DFT results

hexagonal Y4As2S3 (P-6m2) was studied in r2SCAN, where its bulk modulus B equals 69 GPa.
alpha-NaAlO2 (R-3m) (ε_biax = +1.2% in the (0001) plane) was studied in GW (G₀W₀@PBEsol), where its calculated direct band gap equals 7.185 eV.